Computed values

| Compound | Space group | System | Functional | Minimum direct G0W0 band gap (r2SCAN starting point) [eV] | Direct QP gap minus fundamental QP gap (G_0W_0 from r2SCAN) [eV] |
|---|---|---|---|---|---|
| nitrogen oxide trifluoride (NOF₃) | P6₃mc | start: r²SCAN | G0W0 from r2SCAN | 11.09 | 0.07 |